HSE06 predicts that monoclinic K3AlO3 [C2/m, #12] has a theoretical E_gap of 4.52 eV.
HSE06 gives cubic La3Au3Bi4 [I-43d, #220] a theoretical E_gap of 0.73 eV.
HSE06 predicts that orthorhombic Rb2Mn3Te4 [Ibam, #72] has a theoretical E_gap of 2.83 eV.
HSE06 predicts that SbAs3Te6 [P21/m] has a theoretical E_gap of 0.67 eV.
r²SCAN predicts that tetragonal LaAuO [P4/nmm, #129] has a theoretical E_gap of 0.49 eV.
G0W0 with spin-orbit coupling predicts that orthorhombic MgCdO2 [Pmc21, #26] has a theoretical E_gap of 3.24 eV.
r²SCAN gives LiHf3N4 [I4/mmm] a theoretical E_gap of 0.00 eV.
HSE06 gives tetragonal MgBeS2 [I-42d, #122] a theoretical E_gap of 4.16 eV.